Simulation summary

According to HSE, Pt3Bi4Te2 (P31m) has a theoretical band gap of 0.00 eV.
At the GGA-PBEsol level, Zr6Ga2Al (P-62m) shows a density of states within about 0.2 eV of the Fermi level of 1.190 states/eV per atom, a shear modulus (Hill average) of 37.87 GPa, a Young's modulus (Hill average) of 102.0 GPa, an elastic constant C11 of 167.6 GPa, an elastic constant C12 of 77.30 GPa and an elastic constant C13 of 92.38 GPa.
According to r²SCAN, a PtNi2Cu3(0001) slab (R-3m) (6.3 Å film) has a surface energy of 1.50 J/m2.
According to SevenNet-l3i5 (machine-learned potential), a neutral Mo-on-Se antisite defect (3-fold site) in Chevrel phase CeMo6Se8 (R-3) (30-atom cell, from the pure elements) has a defect formation energy of 4.06 eV.
At the DFT-LDA level, Al-site Ir in zinc-blende aluminum phosphide (F-43m) (1 in 27) (remark: doubtful) shows a net spin moment of the cell of 0.184 μB and a largest spin moment on one atom of 0.066 μB.
At the r²SCAN level, a neutral missing Zn atom in Hg2ZnO3 (Cmc21) (36-atom cell, from the pure elements) shows a defect formation energy of 6.16 eV.
At the rigid-ion Morse (force field) level, the (11-20) surface of CaZrO3 (R3c) (8.4 Å film) shows a surface energy of 1.92 J/m2.
At the r²SCAN+SOC level, La5In3 (I4/mcm) shows a density of states within about 0.4 eV of the Fermi level of 1.013 states/eV per atom.
According to r²SCAN, the (11-20) surface of rhombohedral BaBiO3 (R-3) (6.2 Å film) has a theoretical band gap of 1.15 eV.
At the HSE level, Mo-site Ca in WC-type molybdenum monocarbide (1 in 18) shows a substitution energy of 6.22 eV.
At the HSE level, Ta2MoPd (P4/mmm) (remark: doubtful: it includes the strain energy of another functional's geometry) shows an energy of formation of -0.27 eV/atom.
According to GAM, Li3Tl2Br5 (C2/m) (remark: doubtful: it includes the strain energy of another functional's geometry) has an energy of formation of -1.29 eV/atom.